## NiCuAl6 [No. 187]
PBE results
mean atomic volume: 15 Å3/atom